Computed values

(110) surface of molybdenum with a 2×1 superstructure of oxygen in threefold hollows at half-monolayer coverage, surface Mo atom (bonded to O and 10 Mo, and to S of the adsorbate; 1.1 Å below the adsorbate-free surface's top heavy atom) beside intact adsorbed EtSH, adsorbed at a surface density of 0.89 × 10¹⁴ per cm² by PBEsol ΔSCF on r2SCAN+rVV10 geometries (remark: its lab check passed, but had no case like this; at best metastable, as a reacted form is lower) → BE(Mo 3d5/2) relative to the Fermi edge with single-line experimental calibration 228.09 eV, ΔE_B(Mo 3d5/2) relative to the substrate line 0.19 eV